We ran GGA-PBEsol on Sn₄C₂TeSe (P6̄m2, #187) (remark: without LO-TO splitting) and found that its highest optical phonon frequency at Γ is 235 cm⁻¹. When cubic KTaO₃ (+2% biaxial strain in the (110) plane) is calculated with r²SCAN, the energy relative to the unstrained structure is 12.37 meV per atom and the average in-plane normal stress (+ tensile, − compressive) is 7.811 GPa. When Ta₂O₅ (C2/m, #12) (+3% shear strain between [001] and [010]) is calculated with r²SCAN (remark: doubtful: it relaxed to a cell whose proportions differ from the given one's by over 8%), the median energy of optical transitions is 7.913 eV, the energy relative to the unstrained structure is 1.091 meV per atom and the shear stress τ is 0.663 GPa. When HfZrMo2N4 (R3m) is calculated with PET-OMat-S (machine-learned potential), the c44 is 139.1 GPa, the Voigt-Reuss-Hill Poisson ratio ν_VRH is 0.389, the polycrystalline longitudinal elastic wave velocity vl is 5.973 km s⁻¹, the speed of sound (shear waves, polycrystal) is 2.549 km s⁻¹ and the θD from the mean sound velocity is 385.2 K. When Mn₃AuN (P4̄m2, #115) is calculated with DFT-LDA, the magnetization M is 0.00 μB/atom. When AgGe2As3 (Cc) is calculated with PET-OMat-S (machine-learned potential) (remark: without LO-TO splitting), the highest optical phonon frequency at Γ is 254 cm⁻¹. We ran r²SCAN on KB₂AsO₆ (R3̄, #148) (remark: doubtful) and found that its direction-averaged hole mass mh (harmonic mean) is 2.926 mₑ. We ran r²SCAN on Heusler FeCo2Ge (Fm-3m) (-1% biaxial strain in the (001) plane) and found that its N(E) within ~0.2 eV of EF is 0.159 states/eV per atom, its mean carrier speed at the Fermi energy is 9.573 10⁵ m/s, its spin polarization ratio near the Fermi energy is 88.40 %, its largest local spin magnetic moment μ_spin is 3.099 μ_B, its energy relative to the unstrained structure is 1.903 meV per atom and its average in-plane normal stress (+ tensile, − compressive) is -2.720 GPa. When chalcopyrite ZnGeAs2 (I-42d) (+3% biaxial strain in the (100) plane, other dimensions held) is calculated with HSE, the mean nearest-neighbour (NN) spacing is 2.492 Å, the shortest center-to-vertex distance in the As coordination polyhedron is 2.481 Å and the distance from As to its farthest first-shell neighbor is 2.521 Å. We ran PBEsol+DMFT on Ta₅VSi₄ (P4/m, #83) and found that its computed energy band gap is 0.00 eV. When SrCa₃MgIn₃ (R3̄m, #166) (R-3m order with 50% unlike pairs) is calculated with r²SCAN, the volume per atom is 30.0 Å3/atom. When Rh₆Zn₃Al₂Ga (Cmmm, #65) is calculated with r²SCAN, the volume per atom is 13.3 Å3/atom.